Computed values

manganese osmium silicide (Mn2OsSi) in Pmmm, (100) plane strained biaxially by -1.2% by DFT (PBEsol) (remark: doubtful) => longest Os bond length in the first coordination shell 2.501 Å, strain perpendicular to the (100) plane 1.218 %
orthorhombic OsB2, (001) plane strained biaxially by +2% by r2SCAN meta-GGA => longest Os bond length in the first coordination shell 2.292 Å, strain perpendicular to the (001) plane -0.807 %
OsTlOCl4 in C2/m, (100) plane strained biaxially by +2% by r²SCAN+rVV10 => longest Os bond length in the first coordination shell 1.878 Å, strain perpendicular to the (100) plane -1.926 %